Computed values

compound & case & method & remark & bond length averaged over the stretching bonds [Å] \\
\hline
hydroxylated (101) face of α-cristobalite SiO$_{2}$ with 4.9 OH nm⁻² present as single silanols & band of the Hf-N stretch of NH2 bonded to Hf (mixed with the motion of the slab's own bonds; one mode per cell) at the reacting site after the step O-HfCl3* + NH3 → O-HfCl2(NH2)* + HCl (earlier: HfCl4 binds at O-H and loses Cl as HCl), cell covering 1.6 square nanometres & rev-vdW-DF2 & the product may have lower forms & 2.066 \\